Calculated properties

| compound | symmetry | system | functional | remark | result |
|---|---|---|---|---|---|
| bare anatase TiO2(101) | - | surface Ti atom (bonded to 5 O, and to S of the adsorbate; 0.8 Å below the adsorbate-free surface's top heavy atom) beside intact adsorbed thiophene, coverage 0.86 per nm² | r2SCAN on r2SCAN+rVV10 geometries | - | ground-state q_Bader(Ti) 2.26 e |
| ordered ZnSe0.25S0.75 | P-43m | substitutional rhodium impurity at the zinc site (Rh(Zn)), alloy with an ordered atomic arrangement | HSE | - | emission linewidth at 300 K for hole capture by the -1 charge state 0.36 eV |
| intermediate of the gas-phase ligand exchange Sc(MeCp)3 + Al(CH3)3 → Sc(MeCp)2(CH3) + Al(MeCp)(CH3)2 | - | singlet state, after bond formation but before bond cleavage | ωB97X-D3(BJ) | - | molar entropy at 298 K and 1 bar referenced to the isolated reactants -207.0 J/(mol K); Sc–H bond length (additional bond between the reactants) 2.20 Å; Mayer bond order of the extra scandium–hydrogen bond connecting the two reactant fragments 0.12; net charge of the first reactant fragment from Hirshfeld population analysis 0.17 e |
| β-Ga2O3 | C2/m | complex formed by a substitutional calcium impurity at the gallium site and a substitutional chlorine impurity at the oxygen site (Ca(Ga)–Cl(O)), charge +2, spin 1, on the Ga site with 4 O at a mean 1.84 Å and the O site with 3 Ga at a mean 1.91 Å, about C1 symmetry, nucleus: Ga with 4 O at 1.81 to 1.89 Å, 1.89 Å from the atom with the most spin | HSE | - | C_Q(⁶⁹Ga) 35.0 MHz; asymmetry of the EFG tensor 0.68; local spin population from Voronoi analysis -0.005 electrons; PAW-sphere s spin population of the atom -0.004 electrons; local p-channel spin population (PAW-sphere projection) -0.010 electrons; integrated d spin density inside the atomic PAW sphere 0.005 electrons |
| Sc in place of Zn at the 180° domain wall on (21-30) in wurtzite ZnO | - | an IDB* with a kink every 2½ cells, whose step moves those kinks, charge +1, one defect per 89 Å² of wall | LDA on r2SCAN+rVV10 geometries | not checked against measurements | total barrier to moving the same area of domain wall with no defect present 0.524 eV |
| amorphous indium gallium oxide with an atomic In:Ga ratio of 1:2 | - | In atom (with a share of the trapped electrons; neighbours O at 2.16, 2.20, 2.22 and 2.22 Å; nearest metal In at 2.87 Å; 2.96 Å from the defect) at an O vacancy holding one H (charge -1; as H on metal; the missing O was bonded to 1 In and 2 Ga; nearest metals Ga at 1.8 Å, In at 2.1 Å, Ga at 2.4 Å, In at 3.0 Å and Ga at 3.6 Å) | HSE06 on r2SCAN geometries | such values missed their lab check, which had only other elements; a learned potential made the glass; it may ionize in a larger cell; metals trap two of the electrons, and in HSE06 such forms are almost never as stable as charge +1 | ¹¹⁵In C_Q 223 MHz; asymmetry η_Q of the quadrupole coupling tensor 0.42 |
| α-quartz SiO2(0001) after exchange of 3.5 O/nm² for F at a F:O ratio of 2:1, starting from the bare siloxane termination | - | reaction O(surface) + 2 HF(g) → 2 F(surface) + H2O(g), 1.44 nm² slab cell | RPBE//r2SCAN+rVV10 | not checked against measurements; a rebuilt layer, which a real surface needn't reach | coverage-averaged reaction energy, 2.8 nm⁻² → this coverage -1.32 eV |
| reaction SiH3Cl* → SiH3* + Cl* on Si-terminated PtSi(011) (axes b < a < c) precovered with 6.3 Cl per nm² | - | slab cell with a surface area of 1.58 nm² | RPBE//rev-vdW-DF2 | the surface itself rearranges; the reactant is unbound in this method, so this means little | activation energy from the adsorbed reactant 2.77 eV |
| bare RuAl(110) | - | C atom (bonded to 3 H and N; one of 8 alike) of intact adsorbed Zr(NMe2)4, coverage 1.00 per nm² | RPBE ΔSCF on r2SCAN+rVV10 geometries | not checked against measurements | core-level C 1s binding-energy shift (relative to C bonded to 3 H and N in gaseous Zr(NMe2)4, a mean over 8 such atoms, after adding the adsorbate-free surface's work function) -0.80 eV |
| clean amorphous Al2O3 surface | - | reacted acetylacetone (enol) (split into C5H7O2 (on Al) and H (on O)), at a coverage of 0.90/nm² | r2SCAN on r2SCAN+rVV10 geometries | one small patch, and a learned potential made the glass; other products may be lower | adsorbate-induced VL shift vs. the surface before adsorption -1.27 eV |
| Cu(100), with half a layer of Cl in fourfold hollows (c(2×2)) | - | recoil ejection of CuCl from the surface, 6.222 eV outward recoil normal to the surface applied to all of CuCl including shared ligands, one trajectory, 8 Cu-Cu, 1 Cu-Cl, 3 Cl-Cu bonds to the surface, Cu 1.66 Å below the highest atom, A = 1.01 nm², T = 0 K | r2SCAN molecular dynamics | - | potential energy gained by the system at time 15.7 fs 0.71 eV; potential energy gained by the system at time 32.33 fs 1.44 eV; potential energy gained by the system at time 49.31 fs 1.65 eV; potential energy gained by the system at time 70.59 fs 2.57 eV; potential energy gained by the system at time 88.41 fs 2.72 eV; potential energy gained by the system at time 111.53 fs 3.21 eV |
| germanium (100) surface, initially bare with p(2×2) buckled dimers, with 12.5 × 10¹⁴ I atoms/cm² adsorbed | - | reaction HI(g) → I(surface) + 1/2 H2(g), 1.28 nm² slab cell | r2SCAN+rVV10 | this method missed its lab check on metals; a lower structure may exist; a rebuilt layer, which a real surface needn't reach | ΔE_r averaged over coverage from 0 to this value -0.95 eV |
| Si monovacancy near the interface between SiO2 and Si(111) | - | depth 4.9 Å in Si (interface 1), site coordinated by 4 Si | HSE | one site in one model | spin-only total magnetic moment of the supercell, charge state +1 1 μB; closest Si–Si distance across the vacancy at charge +1 2.81 Å; peak single-atom spin from Hirshfeld population analysis, on Si, in the +1 charge state 0.40 μB |
| I adatom on Ir(111) with a preadsorbed N,N′-dimethylacetamidinate coverage of 2.5 nm⁻² | - | 1.61 nm² cell, Me-amd: N,N'-dimethylacetamidinate | RPBE//rev-vdW-DF2 | the same calculation in rev-vdW-DF2 missed its lab check on clean surfaces | E_ad (negative = bound) -2.15 eV |
| electron-attachment-induced cleavage of vapor-phase AlH2(NiPr2) into neutral AlH(NiPr2) and the atomic hydrogen anion | - | - | CCSD(T)//ωB97X-D3(BJ) | not checked against measurements | thermodynamic threshold energy at 0 K 2.92 eV |
| transition state of the gas-phase ligand exchange Ir(EtCp)(cod) + AlH3 → IrH(cod) + AlH2(EtCp) | - | singlet path, step 1 of 2; cod: 1,5-cyclooctadiene | ωB97X-D3(BJ) | - | Al–C distance (bond formed in the reaction) 2.29 Å; Mayer bond order of the new Al–C bond made by the reaction 0.42 |